DFT results

## α-quartz SiO2(0001) with 9.7 geminal silanols per nm², etch step (*O)2Si(OH)2 + HCOOH(g) → (*O)Si(OCHO)(OH)2 + *OH (HCOOH breaking the Si-O back bond), 1.44 nm² cell
HSE06-D3(BJ)//r²SCAN+rVV10 results
remark: r2SCAN+rVV10 missed its lab check on barriers
Ea (from the adsorbed state): 2.30 eV
saddle-point energy relative to the separated-reactant asymptote: 1.69 eV
reverse barrier: 0.47 eV

## BPSG (Si28B6P4O75 model, Si:B:P = 14:3:2), reaction Si-O + H2 → Si-H + H-O of one molecule with one Si-O bond, for cleavage of one 1.62 Å bond chosen for its low final-state energy, with attack on Si bound to 4 O and the leaving-group O joining 1 B and 1 Si at 121°
PBE0-D3(BJ) on r²SCAN+rVV10 geometries results
remark: barely checked against measurements; the glass is a bond-switching model; other bonds change too; probably about 0.2 eV too low, to judge by coupled cluster on molecules; includes a lasting rearrangement of the glass
E(TS) − E(free molecule) − E(empty glass): 2.23 eV

## amorphous InGaZnO4 of low density (4.75 g/cm³), O atom (bonded to 1 In, 1 Ga and 2 Zn; 3.26 Å from the defect) at interstitial H (charge +1; as a hydroxyl; nearest metals Zn at 2.3 Å, Zn at 2.4 Å, In at 2.6 Å, Zn at 2.7 Å and Ga at 2.9 Å)
LAK on r²SCAN geometries results
remark: such values missed their lab check; a learned potential made the glass
¹⁷O QCC (C_Q): 3.12 MHz

## the gas-phase dissociative electron attachment e⁻ + HSCH2CH2SH → CH2SH⁻ + CH2SH, parent molecule: 1,2-ethanedithiol
ωB97M-V//ωB97X-D3(BJ) results
remark: not checked against measurements
thermochemical threshold at 0 K: 2.73 eV

## amorphous HfO2 with 6.7 OH per nm², reaction O-H* + Hf(MeCp)2Me(OMe) → O-Hf(MeCp)2(OMe)* + CH4 (Hf(MeCp)2Me(OMe) = methoxo(methyl)bis(methylcyclopentadienyl)hafnium) at a full inhibitor layer of aniline (bound by aniline + OH* → C6H6N* + H2O; 4.2 per nm²), 1.19 nm² cell
rev-vdW-DF2//r²SCAN+rVV10 results
remark: not checked against measurements; a surface atom is drawn up, over an unknown barrier; from a constrained structure, not a true saddle; one patch of a glass that a learned potential made
ΔE‡ relative to the separated reactants: 2.88 eV
activation barrier relative to the adsorbed state: 3.57 eV
ETS(inhibited) − ETS(uninhibited), each at its best site: 3.28 eV

## CCHCHCO adsorbed on Mo(110)
rev-vdW-DF2 results
remark: this method missed its lab check
formation energy (gas-phase references: CH4, H2O, H2): 2.63 eV

## AlN(10-10), with one NH2 on each top Al and one H on each top N, adsorbed product of the step N-H* + AlMe2(OiPr) → N-AlMe(OiPr)* + CH4, coverage 1.08 per nm²
r²SCAN on r²SCAN+rVV10 geometries results
remark: the product may have lower forms
ΔE_vac relative to the adsorbate-free surface: -0.04 eV

## Si(100) 2×1 with both atoms of every dimer bearing one H, etch step (*Ge)(*Si)(*SiH)SiF + HF(g) + H2O(g) → (*Ge)(*SiH)SiF2 + *SiH + H2O(g) (HF breaking the Si-Si back bond, with H2O as the proton's relay; Ge in place of one of the site's Si neighbours), surface area of 1.18 nm² per cell
RPBE//r²SCAN+rVV10 results
remark: r2SCAN+rVV10 missed its lab check on barriers; a higher saddle may lie on the way; the saddle covers only a later part of the step
Ea from the adsorbed state: 1.53 eV
saddle-point energy relative to the separated reactants: 1.26 eV

## amorphous SiO2 layer between (001)-oriented TiN electrodes with an additional 1.7 oxygen atoms per square nanometre, interstitial O (2.0 Å into the amorphous SiO2 from the electrode's outer plane; nearest its centre are O at 0.0 Å, Si at 1.7 Å and Ti at 1.8 Å) in a stack
PBEsol on r²SCAN geometries results
remark: atoms' shifts narrowly missed their lab check; one small model of the interface
initial-state shift in the 2p binding energy of one silicon atom caused by the defect centered 1.7 Å away: -0.03 eV
initial-state shift in the 2p binding energy of one titanium atom caused by the defect centered 1.8 Å away: 0.34 eV
initial-state shift in the 1s binding energy of one nitrogen atom caused by the defect centered 2.5 Å away: -0.19 eV
defect-induced O 1s core-level binding energy shift (initial-state approximation, single atom at 2.6 Å from the defect centre, 3rd highest in value of 3 groups there): -1.30 eV
defect-induced O 1s BE shift without final-state effects (one atom 2.6 Å from the defect center, 2nd highest signed value of the 3 site types there): -0.90 eV
initial-state O 1s BE shift due to the defect for the atom with the highest of 3 distinct values 2.6 Å from its center: 0.23 eV

## 3C-silicon carbide in F-43m, #216, boron atom occupying a carbon lattice site (B_C), 3C polytype, charge +1, spin 1, about C3v symmetry, nucleus: Si with 3 C at 1.89 Å and 1 B at 1.93 Å, 1.93 Å from the atom with the most spin
r²SCAN on HSE06 geometries results
remark: the ground state is unsure
Voronoi atomic spin population ρ: -0.002 electrons

## adsorbate-free Ru(0001), band of the symmetric Ru-F stretch of F bonded to three Ru (one mode per cell) at the reacting site after the step MoF6 → MoF5* + F*, in-plane cell area of 1.0 nm²
rev-vdW-DF2 results
remark: such values missed their lab check in r2SCAN+rVV10; the product may have lower forms
harm. freq.: 376 cm^-1

## amorphous In-Ga-Zn oxide (In:Ga:Zn = 4:2:3), O atom (bonded to 1 In and 2 Zn at 1.93 to 2.06 Å), defect-free, quenched sample 1
r²SCAN with semicore states results
remark: such values missed their lab check; a learned potential made the glass
¹⁷O QCC (C_Q): 5.66 MHz

## isolated slab with 8 metal-atom layers built from bulk P21/c Hf0.5Zr0.5O2 in the (-101) orientation, alternately stacked Hf and Zr planes, NH replacing O at a coverage of 3 per 35 Å² cell on each face
LDA on r²SCAN+rVV10 geometries results
remark: not checked against measurements; sensitive to the arrangement of H
absolute value of the vacuum-level discontinuity across the film: 0.01 eV

## gaseous Fe(PF3)⁻, quartet, anion of: (trifluorophosphine)iron
r²SCAN-D4//ωB97X-D3(BJ) results
E(sextet) − E(quartet): 0.33 eV

## gaseous Nb(SiH3)F4, name: tetrafluoro(silyl)niobium
binary-encounter-Bethe (BEB) theory on Hartree-Fock orbitals with an ωB97M-V threshold results
remark: not checked against measurements; Hartree-Fock's electronic state may differ from DFT's
maximum total electron ionization cross section σ_max: 10.8 Å²
electron kinetic energy at the ionisation cross-section peak (E_peak): 98 eV

## perovskite-structured NdGaO3, Pnma, stress-free, axes apc ≤ bpc ≤ cpc
DFT (LDA) results
remark: this method missed its lab check
unit-cell edge length a: 3.818 Å
length of lattice vector b: 3.833 Å
unit cell parameter c: 3.833 Å
Vf.u.: 56.08 Å3

## aqueous Y(OH)2(H2O)-OY(OH)2(H2O) + H3PO4 reaction (Y–O cleavage, Y2O3 cluster model), 3 extra explicit H2O, [etchant] = 1 M, incoming ligand coordinates to the metal first
PBE0-D3(BJ)/SMD//B3LYP-D4 results
remark: this method missed its lab check; includes the metal's uptake of water; the metal may hold too few waters; forms with a further bridge, which can be much lower, were left out
Gibbs energy of the fourth intermediate relative to the separated reactants (with the bond whole and a new group other than water on the metal, 25 °C): -153.4 kJ/mol
free-energy difference at 25 °C (fifth transition state, with Y–O cleavage, minus separated reactants): -110.6 kJ mol⁻¹
free energy of the product complex with respect to the isolated reactants at 25 °C: -118.2 kJ mol⁻¹

## wurtzite GaN with 16.7% Be and 16.7% Sn on the cation sublattice, σ = 0, monodomain, single SQS configuration, Ga32Be8Sn8N48
DFT (LDA) results
remark: not checked against measurements
piezoelectric constant e33: 0.94 C m⁻²
piezoelectric constant e31: -0.49 C m⁻²
piezoelectric constant e15: -0.31 C m⁻²
e31,f: -0.74 C m⁻²